Computed values

Ge2Si13C (Cm), neutral silicon vacancy (V_Si) (site 6 of 13), 32 atoms per supercell
functional: PBEsol
electronic DOS in a window of about ±0.4 eV centered on the Fermi energy: 0.187 states/eV per atom

Cu2CaO3 (Pmmn), rhodium incorporated on the copper sublattice (Rh_Cu), 12.5% Rh doping
functional: PBEsol
electronic DOS in a window of about ±0.4 eV centered on the Fermi energy: 0.436 states/eV per atom

VSn3SSe7 (Cm)
functional: BEEF-vdW
electronic DOS in a window of about ±0.4 eV centered on the Fermi energy: 0.405 states/eV per atom
spin polarization near the Fermi level: 40.59 %
max. atomic spin moment m_s: 1.122 μ_B

Ti4AgC3 (P63/mmc), Cu substituting for Ag, 25% Cu
functional: rev-vdW-DF2
electronic DOS in a window of about ±0.4 eV centered on the Fermi energy: 0.484 states/eV per atom

BiIn5Mg2 (Pbam)
functional: HSE06
electronic DOS in a window of about ±0.4 eV centered on the Fermi energy: 0.392 states/eV per atom

Zn6CuIr (Pmm2), neutral iridium on the zinc site (Ir_Zn) (site 3 of 4), 32 atoms per supercell
functional: LDA
electronic DOS in a window of about ±0.4 eV centered on the Fermi energy: 0.339 states/eV per atom

In2Y6C (Fm-3m), phosphorus incorporated on the carbon sublattice (P_C), substituted fraction x = 1/4
functional: HSE06
electronic DOS in a window of about ±0.4 eV centered on the Fermi energy: 0.608 states/eV per atom

Y2Fe3Al (R-3m), neutral Fe-on-Al antisite, 24-atom cell
functional: HSE06
electronic DOS in a window of about ±0.4 eV centered on the Fermi energy: 0.597 states/eV per atom
spin polarization near the Fermi level: -24.11 %
max. atomic spin moment m_s: 3.075 μ_B

NiRhMg2Sb2 (C2/c), silicon incorporated on the antimony sublattice (Si_Sb), substituted fraction x = 1/8
functional: r²SCAN
electronic DOS in a window of about ±0.4 eV centered on the Fermi energy: 0.535 states/eV per atom

Al2In2N3P (Pm)
functional: HISS
electronic DOS in a window of about ±0.4 eV centered on the Fermi energy: 0.009 states/eV per atom

Zn6TiMg (P4/mmm), neutral magnesium on the titanium site (Mg_Ti), 32 atoms per supercell
functional: PBEsol
electronic DOS in a window of about ±0.4 eV centered on the Fermi energy: 0.453 states/eV per atom

ZrTiPd2Cu2Al2 (P-4m2)
functional: AM05
electronic DOS in a window of about ±0.4 eV centered on the Fermi energy: 0.453 states/eV per atom

G-phase Al12Mn, cobalt incorporated on the aluminum sublattice (Co_Al), 8.33% Co doping
functional: LDA
electronic DOS in a window of about ±0.4 eV centered on the Fermi energy: 0.493 states/eV per atom

Ag3Ti2 (I4/mmm)
functional: N12
electronic DOS in a window of about ±0.4 eV centered on the Fermi energy: 1.172 states/eV per atom
spin polarization near the Fermi level: 4.36 %
max. atomic spin moment m_s: 0.380 μ_B

B2 InRh
functional: MS-PBEl
electronic DOS in a window of about ±0.4 eV centered on the Fermi energy: 0.505 states/eV per atom

MoTaZr2C4 (P1), scandium incorporated on the tantalum sublattice (Sc_Ta), substituted fraction x = 1/4
functional: PBEsol
electronic DOS in a window of about ±0.4 eV centered on the Fermi energy: 0.352 states/eV per atom

Co3Si (P63/mmc), nickel incorporated on the cobalt sublattice (Ni_Co), substituted fraction x = 1/18
functional: r²SCAN
electronic DOS in a window of about ±0.4 eV centered on the Fermi energy: 1.078 states/eV per atom

AlCuPt2 (P4/mmm), silicon incorporated on the aluminum sublattice (Si_Al), substituted fraction x = 1/8
functional: vdW-DF2
electronic DOS in a window of about ±0.4 eV centered on the Fermi energy: 0.215 states/eV per atom

Pt2Cu (P-1), neutral Cu vacancy (next to 2 Cu and 10 Pt), 36-atom cell
functional: HSE06
electronic DOS in a window of about ±0.4 eV centered on the Fermi energy: 0.572 states/eV per atom

FeW2B2 (P4/mbm), copper incorporated on the iron sublattice (Cu_Fe), substituted fraction x = 1/6
functional: r²SCAN
electronic DOS in a window of about ±0.4 eV centered on the Fermi energy: 0.414 states/eV per atom
spin polarization near the Fermi level: -3.19 %
net spin magnetization integrated over the cell: 10.91 μ_B
max. atomic spin moment m_s: 2.137 μ_B

SnHfS2Te2 (P3m1)
functional: HSE06+D3(BJ)
electronic DOS in a window of about ±0.4 eV centered on the Fermi energy: 0.188 states/eV per atom

La7Ir2Te2 (Imm2)
functional: PBEsol
electronic DOS in a window of about ±0.4 eV centered on the Fermi energy: 1.042 states/eV per atom

BiPd6Zr (P4/mmm), cadmium incorporated on the bismuth sublattice (Cd_Bi), substituted fraction x = 1/4
functional: r²SCAN
electronic DOS in a window of about ±0.4 eV centered on the Fermi energy: 0.305 states/eV per atom

TaHf2S3Se3 (P3m1)
functional: LDA
electronic DOS in a window of about ±0.4 eV centered on the Fermi energy: 0.278 states/eV per atom